Simulation summary

With HSE06-D3(BJ)//r²SCAN+rVV10, we obtain for the reaction MoF6 → MoF5* + F* at a full inhibitor layer of (dimethylamino)trimethylsilane (bound by SiMe3(NMe2) + H* → SiC3H9* + C2H7N; 2.7 per nm²) on a-Al2O3 slab with 7.2 surface OH per nm² (lateral cell area: 1.11 nm²) (remark: not checked against measurements; one patch of a glass that a learned potential made; the slab has a lower form) a shift of the transition-state energy by the inhibitor, inhibited less uninhibited surface, each at its best site of 2.81 eV.